DFT results

melt-quenched amorphous InGaZnO4 (quench rate 270 K/ps), O atom (bonded to 4 In; 2.48 Å from the defect) at interstitial H (charge -1; as H on metal; nearest metals In at 1.8 Å, In at 1.9 Å, In at 2.6 Å, Zn at 3.2 Å and In at 3.6 Å)
functional: HSE06 on r2SCAN geometries
remark: such values missed their lab check; a learned potential made the glass; usually not the lowest form at this charge; the sign means little, as η is near 1
quadrupole coupling C_Q of ¹⁷O: -2.68 MHz